We ran r²SCAN on an O atom (bonded to 2 Ga and 1 Zn; 2.60 Å from the defect) at an O vacancy (charge +2; the missing O was bonded to 3 In and 1 Ga; nearest metals In at 2.1 Å, Ga at 2.3 Å, In at 2.5 Å, In at 3.0 Å and Ga at 3.3 Å) in amorphous InGaZnO4 (remark: such values missed their lab check; a learned potential made the glass; includes a lasting rearrangement of the glass; the sign means little, as η is near 1) and found that its ¹⁷O QCC (C_Q) is 4.36 MHz and its quadrupole asymmetry parameter η is 0.91. When an O atom (bonded to 1 In and 2 Ga at 1.83 to 2.13 Å) in amorphous In-Ga-O with In:Ga = 1:2 (quenched sample no. 2, free of defects) is calculated with r²SCAN (remark: such values missed their lab check; a learned potential made the glass), the ¹⁷O QCC (C_Q) is 4.65 MHz and the quadrupole asymmetry parameter η is 0.42. When an O atom (neighbours Ga at 1.89 Å (which has 4 O), Ga at 2.11 Å (5 O), In at 2.16 Å (5 O), Zn at 2.17 Å (4 O); 1.68 Å from the defect) at an O vacancy (charge +2; the missing O was bonded to 1 In, 1 Ga and 1 Zn; nearest metals Zn at 2.0 Å, Ga at 2.5 Å, In at 2.5 Å, Zn at 3.2 Å and Ga at 3.6 Å) in amorphous phase of In-Ga-Zn-O with 4:2:3 cation stoichiometry is calculated with r²SCAN (remark: such values missed their lab check; a learned potential made the glass), the ¹⁷O QCC (C_Q) is 2.76 MHz and the quadrupole asymmetry parameter η is 0.51. When an O atom (bonded to 3 Ga; 3.23 Å from the defect) at interstitial H (charge +1; as a hydroxyl; nearest metals Ga at 2.4 Å, Ga at 2.5 Å, Ga at 2.7 Å, Ga at 3.1 Å and Ga at 3.3 Å) in amorphous Ga2O3 is calculated with HSE06 on r²SCAN geometries (remark: such values missed their lab check; a learned potential made the glass; includes a lasting rearrangement of the glass), the ¹⁷O QCC (C_Q) is 6.00 MHz. We ran r²SCAN on an O atom (bonded to 2 In and 1 Zn; 2.87 Å from the defect) at interstitial H (charge +1; as a hydroxyl; nearest metals Zn at 2.5 Å, Ga at 2.5 Å, In at 2.6 Å, Ga at 2.7 Å and In at 2.8 Å) in amorphous phase of In-Ga-Zn-O with 2:1:1 cation stoichiometry (remark: such values missed their lab check; a learned potential made the glass) and found that its ¹⁷O QCC (C_Q) is 5.15 MHz and its quadrupole asymmetry parameter η is 0.62. When an O atom (bonded to 1 In and 3 Zn; 4.00 Å from the defect) at interstitial H (charge +1; as a hydroxyl; nearest metals Zn at 2.5 Å, Zn at 2.5 Å, Zn at 2.6 Å, Zn at 2.7 Å and Ga at 3.2 Å) in amorphous phase of In-Ga-Zn-O with 1:1:4 cation stoichiometry is calculated with HSE06 on r²SCAN geometries (remark: such values missed their lab check; a learned potential made the glass), the ¹⁷O QCC (C_Q) is -2.86 MHz. We ran LAK on r²SCAN geometries on an O atom (bonded to 1 In and 3 Zn; 3.52 Å from the defect) at interstitial H (charge -1; as a hydroxyl; nearest metals Zn at 2.5 Å, Zn at 2.5 Å, Zn at 2.7 Å, In at 2.9 Å and Zn at 3.1 Å) in amorphous In-Zn-O with In:Zn = 1:2 (remark: such values missed their lab check; a learned potential made the glass; it may ionize in a larger cell; metals trap two of the electrons, and in HSE06 such forms are almost never as stable as charge +1; includes a lasting rearrangement of the glass) and found that its ¹⁷O QCC (C_Q) is -1.18 MHz. We ran r²SCAN on an O atom (bonded to 3 In; 3.24 Å from the defect) at an O vacancy (charge 0; the missing O was bonded to 4 In; nearest metals In at 1.8 Å, In at 2.2 Å, In at 2.9 Å, In at 3.0 Å and In at 3.1 Å) in amorphous In2O3 (remark: such values missed their lab check; a learned potential made the glass; it may ionize in a larger cell; includes a lasting rearrangement of the glass) and found that its ¹⁷O QCC (C_Q) is 5.06 MHz and its quadrupole asymmetry parameter η is 0.30. When an O atom (bonded to 4 In; 2.96 Å from the defect) at an O vacancy holding one H (charge -1; as H on metal; the missing O was bonded to 3 In and 1 Ga; nearest metals Ga at 1.7 Å, In at 2.4 Å, In at 2.6 Å, In at 2.9 Å and In at 3.4 Å) in amorphous phase of In-Ga-Zn-O with 3:1:1 cation stoichiometry is calculated with HSE06 on r²SCAN geometries (remark: such values missed their lab check; a learned potential made the glass; it may ionize in a larger cell; metals trap two of the electrons, and in HSE06 such forms are almost never as stable as charge +1; includes a lasting rearrangement of the glass), the ¹⁷O QCC (C_Q) is 1.49 MHz.